DFT results

| Compound | Space group | Case | Method | Remark | Energy of defect formation with the Fermi level at the gap centre [eV] |
|---|---|---|---|---|---|
| ZnIn₂Te₃Se | P1 | tellurium-on-selenium antisite defect, under the most favorable growth conditions for the defect | r2SCAN+rVV10 with HSE06 band edges | - | -0.02 |
| AlVO₄ | I-4 | silicon at the aluminum position, under the most favorable growth conditions for the defect | r2SCAN with HSE06 band edges | further charges may be stable | 0.27 |
| BiIn₂GaS₆ | P2₁/m | holmium at the bismuth position, under the most favorable growth conditions for the defect | r2SCAN+rVV10 with HSE06 band edges | further charges may be stable | 0.37 |
| hexagonal CsCdBr₃ | - | bromine self-interstitial, under the most favorable growth conditions for the defect | r2SCAN+rVV10 with HSE06 band edges | - | 2.14 |
| SrIn₂O₄ | Pnma | lithium at the strontium position, under the most favorable growth conditions for the defect | r2SCAN with HSE06 band edges | - | 0.91 |
| ZrAuIn | F-43m | missing indium atom, under the most favorable growth conditions for the defect | r2SCAN with HSE06 band edges | - | 3.18 |
| Ca₃(BO₃)₂ | R-3c | missing boron atom, under the most favorable growth conditions for the defect | r2SCAN with HSE06 band edges | - | 1.95 |
| beta-CaB₄O₇ | - | beryllium at the boron position, Wyckoff position 4b at (0.25, 0.82, 0.02), most favourable chemical potential limit for the defect | r2SCAN with HSE06 band edges | further charges may be stable | -0.99 |
| ZnIn₂TeSe₃ | P1 | missing zinc atom, under the most favorable growth conditions for the defect | r2SCAN+rVV10 with HSE06 band edges | - | 1.33 |
| Y₃O₄Br | Cmcm | bromine-on-oxygen antisite defect, 4c site (0, 0.57, 0.25), most favorable growth conditions for this defect | r2SCAN with HSE06 band edges | further charges may be stable | -0.05 |
| kappa-Al₂O₃ | - | beryllium at the aluminum position, 4a site at x = 0.18, y = 0.35, z = 0.2, growth conditions giving the lowest defect formation energy | r2SCAN with HSE06 band edges | further charges may be stable | -0.14 |
| CsAgHfTe3 | P21/m | Cs vacancy, in the growth that favours it most | r2SCAN+rVV10 with HSE06 band edges | - | 0.04 |
| SrZn2Sb2 | P-3m1 | Sr on Zn's site, in the growth that favours it most | r2SCAN+rVV10 with HSE06 band edges | - | 1.70 |
| wurtzite ZnO | P6₃mc | promethium at the zinc position, under the most favorable growth conditions for the defect | r2SCAN with HSE06 band edges | further charges may be stable | -0.14 |
| Y₂ScN₃ | P-3m1 | sulfur at the nitrogen position, Wyckoff 2d, x = 1/3, y = 2/3, z = 0.85, chemical potentials most favourable to this defect | r2SCAN with HSE06 band edges | further charges may be stable | 0.03 |
| orthorhombic BaTiO₃ | - | missing titanium atom, under the most favorable growth conditions for the defect | r2SCAN with HSE06 band edges | By its imaginary polar vibration the perfect crystal would distort at 0 K, and these numbers are for the undistorted form | 1.56 |